## PbFCl in P6_3/mmc, -1% uniaxial strain parallel to [0001]
GGA-PBE results
lowest ω_opt(Γ) (< 0 if imaginary): 27.94 cm⁻¹
average high-frequency dielectric constant: 4.562
long-wavelength index of refraction (isotropic average): 2.136
n_e − n_o: -0.007
experiment: unstrained PbFCl (P4/nmm): refractive index = 2.15 (single crystal, at 420 nm)

## zinc-blende ZnO
RPBE results
heat of formation: -1.33 eV/atom
experiment: ZnO (wurtzite, P63mc): formation enthalpy = -350.5 kJ/mol (298.15 K)